DFT results

## bare Ge(111), with adatoms and rest atoms (2×2), etch step Cl2(g) → 2 Cl (each on 1 Ge) (Cl2 breaking its Cl-Cl bond), 1.66 nm² cell
r²SCAN+rVV10 results
ΔE_ZPE for forming the product from the separated reactants: 0.03 eV